{"formula": "Er3Cu3Sb4", "sg": "I-43d", "xc": "DFT (r2SCAN)", "shortest Cu–Sb distance [angstrom]": 2.63, "shortest Er–Cu distance [angstrom]": 2.91}
{"formula": "orthorhombic CaMgAg", "sg": "Cmcm, orthorhombic", "xc": "DFT (r2SCAN)", "shortest Mg–Ag distance [angstrom]": 2.87, "shortest Ca–Ag distance [angstrom]": 3.16}
{"formula": "tetragonal CaMnAs₂", "sg": "P4/nmm, tetragonal", "xc": "DFT (r2SCAN)", "shortest Mn–As distance [angstrom]": 2.53, "minimum As–As interatomic distance [angstrom]": 2.81, "shortest Ca–As distance [angstrom]": 3.06}
{"formula": "tetragonal Nd₂Sb", "sg": "I4/mmm, tetragonal", "xc": "r²SCAN+rVV10", "minimum Nd–Nd interatomic distance [angstrom]": 3.21, "shortest Nd–Sb distance [angstrom]": 3.23}